Simulation summary

With DFT-PBEsol, we obtain for the (1 0 0) Pt5Ag surface in Cmmm (7.9 Å film) a work function of 5.48 eV. Calculations on MgScPt in P-62m with DFT-PBEsol yield a lowest optical phonon at the zone centre (negative if imaginary) of 61.38 cm⁻¹.